Simulation summary

the reaction Ir(acac)(CO)2(g) + 10 H2O(g) → Ir(s) + 7 CO2(g) + 27/2 H2(g), acac: acetylacetonate; optB88-vdW//rev-vdW-DF2 (remark: this method missed its lab check, putting depositions too far uphill); electronic reaction energy 3.79 eV; reaction free energy with each gas at 1 bar (200 °C) -3.50 eV; reaction free energy with each gas at 1 bar (300 °C) -4.50 eV; reaction free energy with each gas at 1 bar (400 °C) -5.55 eV
gaseous HfMe, name: methylhafnium; ωB97M-V//ωB97X-D3(BJ) (remark: not checked against measurements; spin-contaminated); vertical ionization energy 6.43 eV; adiabatic ionization energy 6.37 eV
Ca2 Pd3 Sb4 (#139), r2SCAN structure; r2SCAN + SOC; ballistic conductance per area (across the (001) plane) 0.113 ×10¹⁵ S/m²; ballistic conductance per area (across the (100) plane) 0.408 ×10¹⁵ S/m²; ballistic conductance per area (across the (110) plane) 0.443 ×10¹⁵ S/m²; ballistic conductance per area (across the (101) plane) 0.406 ×10¹⁵ S/m²; ballistic conductance per area (across the (111) plane) 0.442 ×10¹⁵ S/m²
diamond cubic Si (Fd-3m), O on Si's site, in its lowest form at each charge; DFT-HSE06; transition level above the valence band top at a hydrostatic volume change of +1.5% (+1/0) 0.131 eV; transition level above the valence band top at +1% strain under uniaxial stress along [110] in the most favourable orientation (+1/0) 0.015 eV